Computed values

With r2SCAN+U and HSE06, we obtain for MoSr4O6 in C2/c, No. 15 an ε(0) of 17. With r²SCAN, we obtain for Ru5Si3 in Pbam a Drude plasma frequency of 3.1 eV, a vF,rms of 0.26 ×10⁶ m/s, a ħω_ln of 16 meV, an Allen–Dynes root-mean-square phonon frequency ω2 of 21 meV, a λ⟨ω²⟩ of 310 meV² and an energy below which phonons contribute 50% of the EPC constant λ of 17 meV. With HSE06 with spin–orbit coupling, we obtain for electrons in Mg(AsF6)2 in P-1 a Seebeck coefficient S at T = 300 K and doping concentration 1e+18 cm⁻³ of -476 μV/K, a Seebeck coefficient S at T = 300 K and doping concentration 1e+19 cm⁻³ of -281 μV/K, a Seebeck coefficient S at T = 300 K and doping concentration 1e+20 cm⁻³ of -112 μV/K and a Seebeck coefficient S at T = 300 K and doping concentration 1e+21 cm⁻³ of -25 μV/K. With r2SCAN+rVV10, we obtain for SrCa4Te5 in I4/mmm (at 300 K) a phonon thermal conductivity along the a axis of 8.9 W/(m K), a lattice thermal conductivity along the b axis of 8.9 W/(m K) and a lattice thermal conductivity along the c axis of 5.7 W/(m K). Calculations on ordered Hg0.5Zn0.5S in Pmn21, No. 31 with r2SCAN with spin–orbit coupling (remark: The undoped crystal's own electrons and holes change the coefficient by 10 μV/K or more up to 10¹⁸ per cm³ at 900 K, and the second set's often at heavier doping and lower temperature too. Those values hang on the gap, and on giving electrons and holes the same relaxation time. r2SCAN usually makes a gap too narrow. HSE06 gives these bands a gap of 1.48 eV) yield an undoped a-axis Seebeck coefficient at 600 K of -245 μV/K, an undoped a-axis Seebeck coefficient at 900 K of -171 μV/K, a Seebeck tensor component Sbb at 600 K without doping of -734 μV/K, a Seebeck tensor component Sbb at 900 K without doping of -479 μV/K, an undoped thermopower at 600 K with ∇T along c of -555 μV/K and an undoped thermopower at 900 K with ∇T along c of -356 μV/K. With r2SCAN+rVV10, we obtain for SnAu2BaSe4 in I222, No. 23 (at 300 K) a 50% thermal conductivity accumulation frequency of 24 cm^-1 and a 90% thermal conductivity accumulation frequency of 65 cm^-1. With r²SCAN, we obtain for Sr2BN2F in Pnma, No. 62 a Fröhlich α for holes of 3.9 and an electron Fröhlich coupling constant of 2.2. With r²SCAN, we obtain for Bi2S3O12 in C2/c, No. 15 a hole Fröhlich coupling constant of 9.89 and an average LO phonon energy of 44 meV. Calculations on Al2Sr2GeO7 in P21, No. 4 with r²SCAN (remark: signs depend on the cell's orientation) yield a r43 of 0.51 pm/V, a r12 of -0.29 pm/V, a r41 of -0.29 pm/V, a r22 of -0.27 pm/V, a r52 of -0.12 pm/V and a r63 of -0.10 pm/V. With r²SCAN, we obtain for SrZn(SeO4)2 in R-3 (at 300 K) a phonon thermal conductivity along the a axis of 1.2 W/(m K), a lattice thermal conductivity along the b axis of 1.2 W/(m K) and a lattice thermal conductivity along the c axis of 1.1 W/(m K). With r2SCAN with spin–orbit coupling, we obtain for holes in PtNa2C2 in P-3m1, No. 164 (remark: The undoped crystal's own electrons and holes change the coefficient by 10 μV/K or more up to 10¹⁹ per cm³ at 300 K, up to 10²⁰ at 600 K and up to 10²⁰ at 900 K, and the second set's often at heavier doping and lower temperature too. Those values, of which some even have their sign reversed, hang on the gap, and on giving electrons and holes the same relaxation time. r2SCAN usually makes a gap too narrow. HSE06 gives these bands a gap of 0.62 eV) a Seebeck coefficient S at T = 900 K and doping concentration 1e+18 cm⁻³ of -40 μV/K, a Seebeck coefficient S at T = 900 K and doping concentration 1e+19 cm⁻³ of -22 μV/K, a Seebeck coefficient S at T = 900 K and doping concentration 1e+20 cm⁻³ of 150 μV/K and a Seebeck coefficient S at T = 900 K and doping concentration 1e+21 cm⁻³ of 160 μV/K. Calculations on AlAgP2S6 in C2, No. 5 with r2SCAN+rVV10 yield a P–S nearest-neighbor distance of 2.04 Å, an Al–S nearest-neighbor distance of 2.45 Å and an Ag–S nearest-neighbor distance of 2.73 Å. Calculations on Mn2Pr2O3Se2 in I4/mmm, No. 139 (at 300 K) with r²SCAN yield a median group velocity of heat-carrying phonons along the direction of highest thermal conductivity of 2.2 km/s and a median τ of heat-carrying phonons along the κ_max direction of 1.1 ps. Calculations on ordered ZnGe0.5Si0.5N2 in I-4, No. 82 with r²SCAN yield a second-order elastic constant C11 of 300 GPa, a second-order elastic constant C12 of 144 GPa, a second-order elastic constant C13 of 162 GPa, a second-order elastic constant C33 of 288 GPa, a second-order elastic constant C44 of 165 GPa and a second-order elastic constant C66 of 151 GPa. Calculations on double perovskite Ba2NaIO6 with r²SCAN yield a Fröhlich α (electrons) of 2.82, an electron polaron stabilization energy of 132 meV, an electron polaron mass of 0.92 m0, a hole Fröhlich coupling constant of 6.36 and an average LO phonon energy of 45 meV. With HSE06, we obtain for Ca2MnVO7 in Cm an ε_inf of 3.48, an optical index n of 1.86, a linear birefringence of 0.081, a sub-gap reflectivity R of 0.091 and an electronic polarizability of 17.2 Å³ per formula unit. Calculations on Mg4CdSe5 in P3m1 with r2SCAN and r2SCAN+rVV10 yield an ε_inf of 4.60, an ionic dielectric constant ε_ion of 2.59, an optical index n of 2.14, a linear birefringence of 0.008, a sub-gap reflectivity R of 0.132 and an electronic polarizability of 34.5 Å³ per formula unit. Calculations on TbNaO2 in I41/amd, No. 141 with r²SCAN yield an E_form of -3.0 eV/atom. Calculations on NbBaO2N in P4mm, No. 99 with r²SCAN yield a Ba c-axis RMS displacement at 298 K of 0.087 Å, a root mean square atomic displacement (Ba, ⊥ c, 298 K) of 0.074 Å, a Nb c-axis RMS displacement at 298 K of 0.066 Å, a root mean square atomic displacement (Nb, ⊥ c, 298 K) of 0.056 Å, an O c-axis RMS displacement at 298 K of 0.099 Å and a root mean square atomic displacement (O, ⊥ c, 298 K) of 0.081 Å. With r2SCAN+rVV10, we obtain for CdKAs in P4/nmm, No. 129 (at 300 K) a lattice thermal conductivity κL of an individual 100 nm crystallite along the a axis of 1.8 W/(m K), a phonon thermal conductivity in the b direction inside one 100 nm grain of 1.8 W/(m K) and an intragranular κ_lat along the c axis (grain size 100 nm) of 0.83 W/(m K). Calculations on CrSiSe3 in R-3 (at 300 K) with r2SCAN+rVV10 yield a κL of 18 W/(m K), a monoisotopic lattice thermal conductivity of 18 W/(m K), a κ_lat (grain size 100 nm) of 7.9 W/(m K), a lattice component of thermal diffusivity of 10 mm²/s, a CV of 1.70 MJ/(m³ K) and a mode-heat-capacity-weighted average anharmonic linewidth as a percentage of frequency of 0.56. Calculations on half-Heusler BiPdGd with r2SCAN+rVV10 yield a one-dimensional r.m.s. amplitude of vibration of gadolinium atoms at 298 K of 0.079 Å, a one-dimensional r.m.s. amplitude of vibration of palladium atoms at 298 K of 0.091 Å and a one-dimensional r.m.s. amplitude of vibration of bismuth atoms at 298 K of 0.078 Å. With r²SCAN, we obtain for InYS2 in R3m, No. 160 a n (E ⊥ c) of 2.764 and a refractive index nc (E ∥ c) of 2.942. With r2SCAN+U, we obtain for mawbyite (PbFe2As2O10H2) (remark: without LO-TO splitting) a highest phonon wavenumber at q = 0 (without LO–TO splitting) of 3451 cm^-1.